Computed values

crystal  symmetry  system  method  remark  result
gas-phase dissociative ionization e⁻ + tBuNHNH2 → (CH3)2CNHNH2 + CH3⁺ + 2 e⁻  -  parent molecule: tert-butylhydrazine  ωB97M-V//ωB97X-D3(BJ)  -  0 K thermochemical threshold energy 13.17 eV
fluorinated β-Ga2O3(010) with 11.6×10¹⁴ F/cm²  -  reaction Ga* + 3 F* + 3 SiH4(g) → Ga vacancy + GaH3(g) + 3 SiH3F(g) at a top Ga atom (originally bonded to 3 F and 2 O), 1.37 nm² cell  ωB97M-V//r²SCAN+rVV10  r2SCAN+rVV10 missed its lab check on which materials etch; the surface is metastable, as it has a lower form  overall reaction energy per atom removed 3.24 eV
aluminium  Fm-3m, cubic  in shear on (001) along [100], other stresses relaxed  DFT-PBEsol  not checked against measurements; in r2SCAN an instability sets in before the peak  engineering shear strain γ at the ideal shear strength 17.5 %
the gas-phase abstraction SiH3N(CH3)2 + NH2 → SiH2N(CH3)2 + NH3  -  -  transition-state theory with Eckart tunneling on r²SCAN-D4//ωB97X-D3(BJ)  -  log10(k∞/cm³ molecule⁻¹ s⁻¹) at 100 °C -12.3; log10(k∞/cm³ molecule⁻¹ s⁻¹) at 200 °C -12.4; log10(k∞/cm³ molecule⁻¹ s⁻¹) at 300 °C -12.5; log10(k∞/cm³ molecule⁻¹ s⁻¹) at 400 °C -12.5
H-covered 4H-SiC(000-1) with bilayer steps, apart from the reacting sites  -  reaction C2H2(g) → C2H2* (addition to dangling bonds; one C atom bonds to each site) at two neighbouring atoms of a step's edge (bare Si and bare Si), 2.62 nm² cell  transition-state theory on HSE06-D3(BJ)//r²SCAN+rVV10  r2SCAN+rVV10 missed its lab check on barriers; a spin crossing wasn't calculated; a structure isn't fully relaxed; its electronic state is in doubt  log10 of the reaction rate per free site in s⁻¹ from the gas at 1 Torr and 1100 °C 4.6; log10 of the reaction rate per free site in s⁻¹ from the gas at 1 Torr and 1350 °C 4.6; log10 of the reaction rate per free site in s⁻¹ from the gas at 1 Torr and 1600 °C 4.6
bare α-quartz SiO2(0001), closed by siloxane bridges  -  etch step (*O)4Si + H2O(g) → (*O)3Si(OH) + *OH (H2O breaking the Si-O back bond), 1.44 nm² cell  rev-vdW-DF2//r²SCAN+rVV10  r2SCAN+rVV10 missed its lab check on barriers; a higher saddle may lie on the way  activation energy Ea with respect to the adsorbed reactant state 2.35 eV; ΔE‡ measured from the separated reactants 2.17 eV; reverse barrier from an intermediate 0.58 eV
HF2⁻-induced splitting of Si(OH)3-OSiH3 (SiO2 model cluster) at its Si–O bond under aqueous conditions  -  2 further explicit waters, etchant at 1 mol/L, associative path  PBE0-D3(BJ)/SMD//B3LYP-D4  this method missed its lab check  overall free-energy barrier ΔG‡ (25 °C, largest climb from the reactants or any earlier minimum) 49.4 kJ/mol; log10(k_Eyring/s⁻¹) per bond at 25 °C with 1 mol/L etchant 4.1
gas-phase dissociative ionization e⁻ + InMe2(NH3) → InMe(NH3) + CH3⁺ + 2 e⁻  -  -  ωB97M-V//ωB97X-D3(BJ)  not checked against measurements  0 K thermochemical threshold energy 11.03 eV
SiI3N(CH3)2 surface species on a NbSi2(10-12) slab with silicon termination  -  -  rev-vdW-DF2  -  shortest interfacial N–Si bond, adsorbate N to surface Si 2.30 Å; shortest interfacial I–Nb bond, adsorbate I to surface Nb 2.94 Å; shortest interfacial I–Si bond, adsorbate I to surface Si 3.07 Å; d_C–N of the adsorbed species 1.49 Å; d_N–Si of the adsorbed species 1.82 Å; r_max(Si–I), adsorbate-internal bonds 2.57 Å
a-InGaZnO (In:Ga:Zn = 3:1:2)  -  O atom (bonded to 3 In and 1 Zn; 3.91 Å from the defect) at interstitial H (charge -1; as a hydroxyl; nearest metals Ga at 2.3 Å, In at 2.7 Å, In at 2.7 Å, Zn at 3.1 Å and In at 3.2 Å)  LAK on r²SCAN geometries  such values missed their lab check; a learned potential made the glass; metals trap two of the electrons, and in HSE06 such forms are almost never as stable as charge +1; includes a lasting rearrangement of the glass  ¹⁷O QCC (C_Q) -1.57 MHz
aqueous wet-etch step in which HF breaks the Ge-H bond of GeH(GeH3)2-H (a cluster model for germanium)  -  1 further explicit water, etchant at 1 mol/L, direct path with no adduct  ωB97M-V/C-PCM//B3LYP-D4  this method missed its lab check  Gibbs free energy of association of the separated reactants into the reactant complex at 25 °C 38.0 kJ/mol; G(TS) − ΣG(isolated reactants) at 25 °C for Ge–F formation and Ge–H scission with H transfer 177.0 kJ/mol; ΔG of the product complex vs. separated reactants (25 °C) 21.4 kJ/mol
pristine Pt(111)  -  MoO2Cl2 adsorbed on a full inhibitor layer of acetylacetone (enol) (bound by Hacac → C5H7O2* + ½ H2; 2.4 per nm²), less one molecule per cell,, 1.67 nm² cell  transition-state theory on rev-vdW-DF2//r²SCAN+rVV10  not checked against measurements; with estimated vibrations  Arrhenius E_des for intact molecular desorption at 400 °C 1.42 eV; log10 of the rate constant for non-dissociative desorption in s⁻¹ at 250 °C 3.7; log10 of the rate constant for non-dissociative desorption in s⁻¹ at 400 °C 6.7; log10 of the rate constant for non-dissociative desorption in s⁻¹ at 550 °C 8.7